First-principles data

* HfO$_{2}$/SiO$_{2}$ on strained Si$_{0.75}$Ge$_{0.25}$(001) lattice-matched in plane to Si, added P atom (bonded to 1 Si at 2.33 Å and 2 Ge at 2.35 Å; 0.5 Å into the Si0.75Ge0.25 from the Si0.75Ge0.25/SiO2 interface at the channel's lower face) at a Si dangling bond (backed by two Ge and one Si) with P in place of the Si (charge 0; 0.5 Å into the Si0.75Ge0.25 from the Si0.75Ge0.25/SiO2 interface at the channel's lower face) in a stack: PBEsol ΔSCF on HSE06 geometries (remark: atoms' shifts narrowly missed their lab check; one small model of the interface; the alloy is an ordered stand-in) P 2p3/2 line position on the binding-energy scale (Si$_{0.75}$Ge$_{0.25}$ VBM at zero, calibrated to one measured line) 128.86 eV
* reaction RhF$_{6}$(g) + 5/2 SiH$_{2}$Cl$_{2}$(g) → RhSi(s) + 3/2 SiF$_{4}$(g) + 5 HCl(g): CCSD(T) with measured sublimation enthalpies and rev-vdW-DF2's formation energy of the solid ΔH$_{r}$ at 298 K -16.91 eV
* reaction chd* → cyclo[CH$_{2}$CHCHCHCHCH]* + H* on Mo(110) precovered with 8.0 Cl per nm², 1.12 nm² cell, chd: 1,3-cyclohexadiene: harmonic transition-state theory on optB88-vdW//rev-vdW-DF2 (remark: the same calculation in rev-vdW-DF2 missed its lab check on clean surfaces' barriers; the barrier may be too low, as DFT didn't follow the whole path; may be too fast, as any rise to the separated fragments isn't counted) log10 of the forward rate constant in s⁻¹ at 200 °C 0.3, log10 of the forward rate constant in s⁻¹ at 300 °C 2.4, log10 of the forward rate constant in s⁻¹ at 400 °C 3.8, log10 of the reactive sticking coefficient at 300 °C, neglecting site blocking by the layer -9.2
* InGaZnO4 [P2/m], Li on Zn's site next to Zn on Ga's site, Ga and Zn ordered in rows, charge +1, spin 3/2, about C1 symmetry, nucleus: Ga with 5 O at 1.87 to 2.14 Å, 1.91 Å from the atom with the most spin: r²SCAN on HSE06 geometries (remark: the isotropic part lacks core polarization; in a test radical the isotropic part was over 25% off the all-electron value) isotropic hf interaction constant a of ⁶⁹Ga -26.9 MHz, Ga-69 dipolar hyperfine constant A$_{dip}$ (A∥ = A$_{iso}$ + 2A_dip) -0.46 MHz
* fluorinated bixbyite Y2O3(111), with 3.1 F per nm², reaction Y* + 3 F* + 2 pyridine(g) → Y vacancy + YF3(py)2(g) (py = pyridine) at a top Y atom (originally bonded to 3 O and 3 F), 1.94 nm² cell: HSE06-D3(BJ)//r²SCAN+rVV10 (remark: not checked against measurements) net reaction energy per atom removed 6.03 eV
* a-InZnO (In:Zn = 2:1), In atom (bonded to 6 O at 2.11 to 2.40 Å), melt-quench model no. 7, without defects: LAK on r²SCAN geometries (remark: such values missed their lab check, which had only other elements; a learned potential made the glass) indium-115 quadrupolar coupling C_Q -140 MHz
* OZn, Na$_{Zn}$–V$_{O}$ complex, total spin moment of 0 μB in the +1 charge state and 1 μB in the 0 charge state: HISS + one-dimensional multiphonon theory with HSE06 coupling (remark: one charge is never the lowest (negative U); from an extrapolated curve; other routes probably dominate; near or past the s-wave limit, so it only shows fast capture; such values missed their lab check badly, and real capture can be far faster) electron trapping cross-section at 300 K, direct multiphonon mechanism, trap charge +1 before capture 6e-14 cm²
* amorphous phase of GeS$_{2}$, reaction S-S + NH3 → S-NH2 + H-S of one molecule with one S-S bond, bond length 2.06 Å at one typical site, S under attack bonded to 1 S and 1 Ge, leaving S to 1 S and 1 Ge, inclined 94° to the bond: rev-vdW-DF2 on r²SCAN+rVV10 geometries (remark: the same calculation in r2SCAN+rVV10 missed its lab check on reaction energies; a learned potential made the glass; includes a lasting rearrangement of the glass) reaction energy ΔE referenced to the isolated molecule and the bare glass, negative if favorable 0.58 eV
* the reaction iPr-amd* → CH3CH(CH3)NCCH3* + CH3CH(CH3)N* on Al/Cu-terminated θ-CuAl2(101), iPr-amd: N,N'-diisopropylacetamidinate: rev-vdW-DF2 r(C···N) of the scissile bond in the transition structure 1.93 Å, ν$_{imag}$ of the transition state (magnitude, slab frozen) 312 1/cm, Bader charge on the adsorbate in the transition state (net) -2.03 e, ZPE(TS) − ZPE(reactant state) -0.09 eV
* zircon-type HfO$_{4}$Si, Mn$_{i}$ diffusion, path: the lowest for long-range travel along one line, charge +3: r2SCAN (remark: not checked against measurements) migration barrier 0.71 eV, migration volume ΔV$_{m}$ = ∂E$_{m}$/∂P 0.7 Å3
* α-cristobalite SiO2(101) with 4.9 single silanols per nm², reaction O-H* + Ni(iPr-amd)2 → O-Ni(iPr-amd)* + HiPr-amd (first ligand exchange; iPr-amd = N,N'-diisopropylacetamidinato), 1.63 nm² cell: r²SCAN+rVV10 (remark: this method missed its lab check on barriers; a spin crossing wasn't calculated; the path was followed in a higher electronic state; the saddle covers only part of the step) activation barrier relative to the adsorbed state 0.55 eV, relative energy of the transition state (zero = separated reactants) -0.93 eV, energy barrier of the reverse surface reaction, from adsorbed products 0.76 eV, max(E$_{j}$ − E$_{i}$) over all states i and later states j of the reaction path, including the desorbed state 1.28 eV
* hydroxylated m-HfO$_{2}$($\bar{1}$11) with 2.3 terminal and 2.3 bridging OH groups per nm², band of the Hf-O stretch of OH bonded to two Hf (the lower in wavenumber of 2 such; one mode per cell) at the reacting site after the step O-H* + HfBr4 → O-HfBr3* + HBr, cell covering 1.3 square nanometres: r²SCAN+rVV10 (remark: such values missed their lab check in r2SCAN+rVV10; the product may have lower forms; less sure, as it couples to atoms that were held) harmonic frequency 437 1/cm, harmonic frequency ω of the deuterated analog (D for H) 423 1/cm
* N vacancy with 2 H atoms added near the interface between Al$_{2}$O$_{3}$ and GaN(0001), in the GaN, 4.1 Å away from interface 1 with Al$_{2}$O$_{3}$, gallium face (0001): TASK (remark: one site in one model; shallow levels aren't counted) q(E$_{F}$ = E$_{VBM}$), GaN 3 e, thermodynamically stable charge state at E$_{F}$ = E$_{CBM}$ in GaN -1 e
* amorphous indium gallium zinc oxide with an atomic ratio of In:Ga:Zn = 5:1:6, O atom (neighbours Zn at 1.97 Å (which has 5 O), In at 2.20 Å (6 O), In at 2.27 Å (4 O), In at 2.28 Å (5 O); 3.11 Å from the defect) at an O vacancy holding one H (charge 0; as H on metal; the missing O was bonded to 2 In and 2 Zn; nearest metals Zn at 1.9 Å, In at 2.0 Å, In at 2.0 Å, Zn at 2.3 Å and Zn at 3.1 Å): r2SCAN (remark: not checked against measurements; a learned potential made the glass; it may ionize in a larger cell; this form is never the stable one in HSE06) ¹⁷O a$_{iso}$ -76.0 MHz, smallest-magnitude principal value of the ¹⁷O hyperfine tensor -59.0 MHz, intermediate-magnitude principal value of the ¹⁷O hyperfine tensor -59.0 MHz, largest-magnitude principal value of the ¹⁷O hyperfine tensor -110 MHz
* zinc-blende BP, Al$_{i}$, charge state +2, 1 unpaired electron, free-carrier scattering neglected, defect concentration 1 × 10²⁰ cm⁻³: r²SCAN + T-matrix and Boltzmann transport (remark: this method missed its lab check on dopants that give free carriers; leaves out scattering by the defect's spin or reorientation; the force constants are rough; sensitive to a small gap between the defect's levels) phonon heat conductivity at a temperature of 200 K 371 W/mK, phonon heat conductivity at a temperature of 400 K 165 W/mK, phonon heat conductivity at a temperature of 600 K 115 W/mK
* 4H-CSi [P6$_{3}$mc], La$_{C}$, polytype 4H, h site of the C sublattice, charge q = +3, relaxed geometry with off-site La: r2SCAN d(La–Si) for the 3rd closest Si neighboring La or its starting site 2.74 Å, radial force constant for the 3rd shortest La–Si contact (counting Si atoms neighbouring La or its unrelaxed site) 8.1 eV/Å², d(La–Si) for the 4th closest Si atom among the neighbours of La and of its initial site 2.82 Å, La–Si stretching force constant for the 4th nearest Si among the neighbors of La and of its initial site 6.8 eV/Å²
* the aqueous cleavage of the In-O bond of In(OH)2(H2O)-OZn(OH)(H2O)2 (a cluster model of an oxide of In, Ga, Zn or Sn, such as IGZO or ITO) by HCl, 3 further explicit waters, etchant at 1 mol/L, its parts already together, a path on which the metal first binds the new group: LC-ωPBE-D3(BJ)/SMD//B3LYP-D4 (remark: this method missed its lab check; includes the metal's uptake of water; the metal may hold too few waters; forms with a further bridge, which can be much lower, were left out) ΔG(separated reactants → reactant complex) at 25 °C -63.5 kJ mol⁻¹, G(intermediate) − G(separated reactants) at 25 °C (bond intact, new non-aqua ligand on the metal) -79.6 kJ mol⁻¹, ΔG of TS2 vs. separated reactants (In–O cleavage, 25 °C) -41.2 kJ mol⁻¹, product-complex free energy at 25 °C, referenced to the free reactants -64.8 kJ mol⁻¹
* gaseous W(CO)5(NMe3), name: pentacarbonyl(trimethylamine)tungsten: G0W0@ωB97X-D3(BJ)//ωB97X-D3(BJ) (remark: not checked against measurements) BE of occupied level 25 (levels counted from the highest, degeneracies grouped) 34.1 eV
* zinc-blende GaP [F-43m], P on Ga's site, charge -1, spin 1/2, about C3v symmetry, nucleus: P with 3 P at 2.29 to 2.30 Å, part of the defect and with the most spin: r²SCAN on HSE06 geometries net unpaired spin inside the atomic Voronoi polyhedron 0.297 electrons
* θ-TaN(0001), with a full layer of NH in the places of the next N, Cl atom (in Cl3Ta; bonded to Ta; accepting an H bond from N; Cl-Ta 2.39 Å; one of 2 alike) of the adsorbed product of the step N-TaCl4* + H → N-TaCl3* + HCl (earlier: TaCl5 binds at N-H and loses Cl as HCl), surface coverage 1.12 nm⁻²: RPBE ΔSCF on r²SCAN+rVV10 geometries (remark: not checked against measurements; an idealized termination; the program warned about the relaxation's electronic state; the slab is probably too thin, so it may be 0.4 eV off; the product may have lower forms) ΔE$_{B}$(Cl 2p3/2) + Φ(adsorbate-free surface), relative to the average over 5 Cl bonded to Ta in gaseous TaCl$_{5}$ -5.09 eV
* adsorbed Pt monomer at a type-B step (triangular microfacet) on Ag(111): transition-state theory on r²SCAN+rVV10 (remark: this method missed its lab check on barriers; the adatom is metastable, as it's lower once it enters or rearranges the surface; only a scale, as the barrier is under 3 kT) terrace site-to-site jump frequency per path at 25 °C 1.8e+11 s⁻¹, terrace site-to-site jump frequency per path at 100 °C 2.6e+11 s⁻¹, terrace site-to-site jump frequency per path at 250 °C 4.1e+11 s⁻¹, terrace site-to-site jump frequency per path at 400 °C 5.2e+11 s⁻¹
* amorphous indium gallium zinc oxide with an atomic ratio of In:Ga:Zn = 3:1:1, In atom (with a share of the trapped electrons; neighbours O at 2.13, 2.13, 2.28 and 2.31 Å; nearest metal In at 2.91 Å; 1.91 Å from the defect) at an O vacancy with one H 3.4 Å away (charge -1; as H on metal; the missing O was bonded to 2 In, 1 Ga and 1 Zn; the metals nearest to the vacant site are In at 1.9 Å, In at 1.9 Å, In at 2.5 Å, Zn at 2.5 Å and Ga at 3.3 Å): LAK ΔSCF on r²SCAN geometries (remark: not checked against measurements; a learned potential made the glass; metals trap two of the electrons, and in HSE06 such forms are almost never as stable as charge +1; without the cell's charged background, about 0.2 eV higher per unit of positive charge) In 3d BE shift vs. mean In BE of the defect-free film -0.25 eV
* RuOF4* → RuF4* + O* on Ru(0001) precovered with 23.6 B/nm², 1.02 nm² cell: rev-vdW-DF2 (remark: this method missed its lab check on clean surfaces' barriers; it may split as it lands; the layer has a lower arrangement that the search missed; the surface itself rearranges; the layer rearranges into a higher form than its reference, and a lower one may exist; the search may have missed a lower arrangement of the layer; further bonds break past the saddle) intrinsic activation energy of the surface step, from the adsorbed reactant 0.25 eV
* short-circuited NiAl(110)/wurtzite AlN(0001)/NiAl(110) capacitor, 8 cation planes thick, CsCl-type NiAl strained to fit the film, abrupt single-domain model, polarized from bottom to top, with one N moved from the film's outermost layer into the electrode at the top interface, one per 42 Å², neutral cell: PBEsol with a finer k-mesh on r²SCAN+rVV10 geometries (remark: not checked against measurements; the electrode is strained by up to 6.0%; includes a slide or shear of the stack; includes the electrode's rearranging) total-energy change for uptake of that nitrogen atom by the electrode 4.02 eV
* gas-phase dissociative ionization e⁻ + TaF4(SMe) → TaF4 + SMe⁺ (rearranged) + 2 e⁻: r²SCAN-D4//ωB97X-D3(BJ) (remark: not checked against measurements) thermochemical threshold E$_{th}$(0 K) 11.28 eV
* bare Ge(100), with buckled dimers (p(2×2)), band of the antisymmetric C-H stretch of CH3 bonded to N (2 modes per cell) at the reacting site after the step SiMe3(NMe2) → SiMe3* + NMe2*, 1.3 nm² cell: rev-vdW-DF2 (remark: not checked against measurements; the product may have lower forms) per-cell infrared absorption intensity for light polarized normal to the surface 7.0 km/mol
* Si, In$_{Si}$–S$_{Si}$ complex, charge 0, spin 1/2, about C3v symmetry, nucleus: S with 3 Si at 2.38 to 2.39 Å and 1 In at 2.69 Å, part of the defect, 2.38 Å from the atom with the most spin: r²SCAN on HSE06 geometries (remark: probably depends on the cell's size) ³³S nuclear quadrupole coupling constant 16.0 MHz, net unpaired spin inside the atomic Voronoi polyhedron 0.039 electrons
* Pd [Fm$\bar{3}$m], vacancy-trapped helium, He coordinated by 12 Pd: r2SCAN (remark: run without spin, though r2SCAN would give the crystal moments; rough, from a coarse k-mesh) defect relaxation volume -2.2 Å3
* diamond(111) bearing one H atom on each of its top C atoms, etch step (*C)3CH + HF(g) → (*C)3CF + H2(g) (HF replacing H), computational cell spanning 0.88 nm² in the surface plane: RPBE//r²SCAN+rVV10 (remark: r2SCAN+rVV10 missed its lab check on barriers) activation barrier relative to the adsorbed reactants 3.40 eV, transition state energy E$_{TS}$ referenced to the free reactants 3.44 eV, backward activation energy E$_{a}$,b (adsorbed products as reference) 2.57 eV, max(E$_{later}$ − E$_{earlier}$) over all pairs of states on the reaction pathway, desorption included 3.44 eV
* Ca-substituted ZnS in the rocksalt structure (Ca cation-site fraction 41.7%), 0 GPa, Zn$_{28}$Ca$_{20}$S$_{48}$ quasirandom supercell, single configuration: r²SCAN+rVV10 volume per cation 39.68 Å3
* Mg:ZrO$_{2}$, monoclinic P21/c, with Mg on 3.12% of cation sites, compensating V_O on 1.56% and uncompensated V_O on 1.56% of O sites, 0 GPa, Zr$_{31}$MgO$_{62}$ quasirandom supercell, single configuration: LDA (remark: not checked against measurements) computed energy gap (counting any defect levels) 1.44 eV
* the reaction Al(CH3)2BrCl* → Al(CH3)2Br* + Cl* on Al-terminated D023-ZrAl3(110): harmonic transition-state theory on optB88-vdW//rev-vdW-DF2 (remark: the same calculation in rev-vdW-DF2 missed its lab check on barriers) log10 of the forward rate constant in s⁻¹ at 200 °C 7.3, log10 of the forward rate constant in s⁻¹ at 300 °C 8.2, log10 of the forward rate constant in s⁻¹ at 400 °C 8.9, log10(k$_{rev}$/s⁻¹) at 300 °C, per site at unit coverages 6.3